Computed values

PBE gives monoclinic Nb2O5 (P2/m, #10) an energy relative to the I4/mmm structure of -91.73 meV/atom.